Calculated properties

Crystal, Space group, Theory, Volume [Å³ per atom]
NaLiTa2O6, Cmmm, DFT (PBE), 11.9
In8Cu5Au3, P-3m1, DFT (PBEsol), 19.6